DFT results

Al4InSb5 [I-4m2, tetragonal] ((001) biaxial strain, ε = -0.8%) was studied in r²SCAN, where its cell volume per atom equals 30.3 Å³/atom.
NbTi7C4 [R3m, rhombohedral] was studied in PBEsol, where its wavenumber of the lowest-lying optical phonon at the Brillouin zone centre (negative if imaginary) equals 194.4 cm^-1.